First-principles data

* CuBiSF2 (space group Cmcm), (100) surface, 7.7 Å film: DFT-HSE06 specific surface energy 0.17 J/m2
* Ti-Al compound Ti2Al (space group P63/mmc), (10-10) surface plane, thickness t = 3.9 Å: r²SCAN+rVV10 work function φ 4.03 eV
* Sc4B7C (space group Pmm2), middle pair: DFT-HSE06 D(E) averaged from about 0.4 eV below to about 0.4 eV above EF 0.217 states/eV per atom
* Ta-Mo-Fe compound Ta3Mo2Fe (space group P4/mmm), (101) surface plane, thickness t = 9.0 Å: DFT-r2SCAN D(E) averaged from about 0.2 eV below to about 0.2 eV above EF 0.800 states/eV per atom, spin polarisation near the Fermi level -5.09 %, maximum spin magnetic moment on a single atom 2.243 μ_B